Calculations on a surface Al atom (bonded to 5 O; 0.7 Å below the adsorbate-free surface's top heavy atom) beside reacted SiCl2 (split into Si (on O) and 2 × Cl (on Al)) on Al2O3(0001) (α phase, clean surface) (coverage 0.73 per nm²) with r²SCAN ΔSCF on r²SCAN+rVV10 geometries (remark: its lab check passed, but had no case like this; its calibration, in a metal, may not carry over; other products may be lower) yield a binding energy E_b of the aluminum 2p3/2 level with respect to the vacuum level of the surface without adsorbates (calibrated to one measured line) of 78.76 eV. Calculations on an Al atom (in AlCl2; bonded to 2 Cl, and to 2 O of the surface) of the adsorbed product of the step O-H* + AlCl3 → O-AlCl2* + HCl on hydroxylated hexagonal La2O3(0001) surface at a coverage of 10.0 OH nm⁻² (coverage 0.83 per nm²) with HSE06 ΔSCF on r²SCAN+rVV10 geometries (remark: its lab check passed, but had no case like this; one of several forms of this termination; the surface is metastable, as it has a lower form; its calibration, in a metal, may not carry over; the product may have lower forms; a little less sure, as it converged slowly) yield a binding energy E_b of the aluminum 2p3/2 level with respect to the vacuum level of the surface without adsorbates (calibrated to one measured line) of 77.81 eV. With RPBE ΔSCF on r²SCAN+rVV10 geometries, we obtain for an Al atom (bonded to 3 Cl, and to 3 Cu of the surface) of intact adsorbed Al2Cl6 on bare Cu(111) (coverage 1.14 per nm²) (remark: its lab check passed, but had no case like this; partly dissociated, with a bond stretched by over 18%; its calibration, in a metal, may not carry over; at best metastable, as a reacted form is lower) an Al 2p3/2 binding energy (referenced to the Fermi level, calibrated to one measured line) of 74.02 eV. Calculations on an Al atom (in AlCl; bonded to Cl, and to 3 O of the surface) of the adsorbed product of the step O-H* + O-AlMeCl* → (O)2AlCl* + CH4 (earlier: AlMe2Cl monomer binds at O-H and loses Me as CH4) on non-crystalline InGaZnO4 carrying 6.9 OH per nm² of surface (coverage 0.86 per nm²) with PBEsol ΔSCF on r²SCAN+rVV10 geometries (remark: its lab check passed, but had no case like this; one small patch, and a learned potential made the glass; the surface is metastable, as it has a lower form; its calibration, in a metal, may not carry over; the product may have lower forms) yield a binding energy E_b of the aluminum 2p3/2 level with respect to the vacuum level of the surface without adsorbates (calibrated to one measured line) of 78.24 eV. With PBEsol ΔSCF on r²SCAN+rVV10 geometries, we obtain for a surface Al atom (bonded to 9 Al, and to F of the adsorbate; 0.3 Å above the adsorbate-free surface's top heavy atom; one of 3 alike) beside intact adsorbed MoF6 on pristine aluminum (111) substrate (coverage 0.91 per nm²) (remark: its lab check passed, but had no case like this; at best metastable, as a reacted form is lower) an Al 2p3/2 binding energy (referenced to the Fermi level, calibrated to one measured line) of 73.16 eV and an Al 2p3/2 relative binding energy (substrate line set to zero) of 0.52 eV. Calculations on an Al atom (bonded to 3 Cl, and to 3 W of the surface) of intact adsorbed AlCl3 on bare W(110) (coverage 0.88 per nm²) with r²SCAN ΔSCF on r²SCAN+rVV10 geometries (remark: its lab check passed, but had no case like this; its calibration, in a metal, may not carry over; at best metastable, as a reacted form is lower) yield an Al 2p3/2 binding energy (referenced to the Fermi level, calibrated to one measured line) of 73.82 eV. With RPBE ΔSCF on r²SCAN+rVV10 geometries, we obtain for an Al atom (in C4H10AlO; bonded to O and C, and to 2 Ir of the surface) of the adsorbed product of the step AlMe2(OiPr) → AlMe(OiPr)* + Me* on pristine iridium (111) substrate (coverage 0.98 per nm²) (remark: its lab check passed, but had no case like this; its calibration, in a metal, may not carry over; the product may have lower forms) an Al 2p3/2 binding energy (referenced to the Fermi level, calibrated to one measured line) of 72.50 eV. With r²SCAN ΔSCF on r²SCAN+rVV10 geometries, we obtain for an Al atom (bonded to 2 C and Cl, and to F of the surface) of intact adsorbed AlMe2Cl on (0001) surface of β-Si3N4 with 6.0 F/nm² and 6.0 NH/nm² (coverage 0.67 per nm²) (remark: its lab check passed, but had no case like this; its calibration, in a metal, may not carry over) a binding energy E_b of the aluminum 2p3/2 level with respect to the vacuum level of the surface without adsorbates (calibrated to one measured line) of 79.08 eV.